Computed values

beta-Si₃N₄ (P6₃/m), point defect Pt_Si, charge -1, spin 1/2, about C1 symmetry; DD-PBE0 on HSE06 geometries; total nitrogen spin population 0.40 electrons; total platinum spin population 0.55 electrons; total silicon spin population 0.05 electrons